crystal; space group; case; theory; result
NbRu4Ti2W; P4/mmm; -; DFT-r2SCAN; ΔH_f -0.37 eV atom⁻¹
IrAg2CuAl4; P3m1; -1.6% uniaxial strain along [11-20]; DFT-PBEsol; lowest optical phonon frequency at Γ (imaginary shown as negative) 43.38 cm⁻¹